Computed values

formula  system  theory  length of the new B-O bond in the product [Å]
hydroxylated α-Al2O3(0001) slab carrying 15.3 bridging OH groups per square nanometre  reaction O-H* + B(NMe2)3 → O-B(NMe2)2* + HNMe2 (first ligand exchange), 1.37 nm² cell  r²SCAN+rVV10  1.37